DFT results

## Cs2MnCl6 (space group Fm-3m)
r2SCAN+U+rVV10 results
mass density: 3.44 g/cm3
signed distance to the hull of all other phases (positive above): -50 meV per atom

## molybdenum telluride (MoTe) (space group No. 166)
r2SCAN+rVV10 results
mass density: 8.15 g/cm3
signed distance to the hull of all other phases (positive above): 520 meV per atom
cohesive energy E<sub>c</sub>: 3.99 eV per atom
total density of states (TDOS) at E<sub>F</sub>: 0.86 per eV per atom